{"formula": "Mn2TaGe", "sg": "I4/mmm", "xc": "DFT-r2SCAN", "magnetization M [Bohr magnetons per atom]": 0.00}